Compound & Space group & System & Functional & Remark & Result \\
\hline
Ca5Ag2Cd & Fmmm & mercury dopant on a silver site, substituted fraction x = 1/8 & SevenNet-l3i5 (machine-learned potential) & - & energy of substitution -0.35 eV \\
MgCo2V2O8 & C2/m & - & PBEsol+U & - & maximum site-projected spin moment 2.634 Bohr magnetons \\
Ag2HPS4 & P1 & - & PET-OMat-S (machine-learned potential) & - & Hill-averaged shear modulus GH 9.87 GPa; E_VRH 25.37 GPa; Poisson's ratio (Voigt–Reuss–Hill average) 0.285; longitudinal sound speed in the polycrystalline material 2.972 km s⁻¹; aggregate shear-wave velocity VS 1.629 km s⁻¹; Debye temperature from elastic constants 196.1 K \\
LiNbO3-type ZnGeO3 & - & rhenium dopant on a germanium site, substituted fraction x = 1/8 & GW (G₀W₀@r²SCAN) & doubtful & theoretical largest energy gap near the Fermi level 2.105 eV \\
PtAg2Cu4 & R3m & - & DFT (PBEsol) & - & density of states N(E) averaged over approximately EF ± 0.2 eV 0.322 states/eV per atom; Hill-averaged shear modulus GH 50.01 GPa; E_VRH 136.1 GPa; second-order elastic constant C11 258.5 GPa; second-order elastic constant C12 136.7 GPa; second-order elastic constant C13 109.0 GPa \\
Fe2P2O7 & C2/m & - & AK13 & doubtful: the cells may differ in a second way, such as a distortion that only some of them made, so their differences needn't come from the stated change & theoretical largest energy gap near the Fermi level 1.048 eV; theoretical highest occupied to lowest unoccupied eigenvalue gap 0.365 eV \\
Ca2MnBr6 & - & neutral vacancy on the calcium sublattice in a sheet, relative to the pure elements, supercell of 27 atoms & MACE-MPA-0 (machine-learned potential) & - & formation enthalpy 5.74 eV \\
Heusler NbCo2Al & - & gallium dopant on an aluminum site, substituted fraction x = 1/8 & optPBE-vdW & doubtful: the average over energy may be far from the value at the Fermi level itself, and can even change the other way & near-EF spin polarization 20.69 % \\
Pt3Ag2 & I4/mmm & (001) surface, 10.1 Å film & EAM (force field) & - & surface formation energy 0.77 J/m² \\
NaZr2AsTe2 & R-3m & - & HSE06 hybrid DFT & - & density of states N(E) averaged over approximately EF ± 0.4 eV 0.245 states/eV per atom \\
AgAlSiTe4 & I-4 & neutral aluminum-on-silicon antisite, simulation box of 35 atoms & r2SCAN meta-GGA & - & theoretical largest energy gap near the Fermi level 1.538 eV; theoretical highest occupied to lowest unoccupied eigenvalue gap 0.000 eV \\
wolframite InNbO4 & - & molybdenum dopant on an indium site, substituted fraction x = 1/4 & r²SCAN+rVV10 & - & total spin magnetic moment of the cell 3 Bohr magnetons; maximum site-projected spin moment 1.853 Bohr magnetons \\
PtNi2B (010) & Cmcm & slab thickness = 8.3 Å & DFT-LDA & - & theoretical band gap 0.00 eV \\
In4GaAl2N7 & Cm & tin dopant on an indium site (site 1 of 4), substituted fraction x = 1/8 & r2SCAN meta-GGA & - & cell parameter a 14.65 angstrom; length of lattice vector b 3.344 angstrom; length of lattice vector c 8.268 angstrom; ⟨d⟩ from the doped site to its 4 NNs 2.092 angstrom; per-atom volume change ΔV/V0 0.646 % \\
lisiguangite (CuPtBiS3) & - & selenium dopant on a sulfur site (next to 1 Cu and 2 Pt), substituted fraction x = 1/24 & r2SCAN meta-GGA & - & energy of substitution 0.34 eV \\
BaCaZn & I4mm & (110) surface, 13.6 Å film & DFT (PBEsol) & - & surface formation energy 0.50 J/m² \\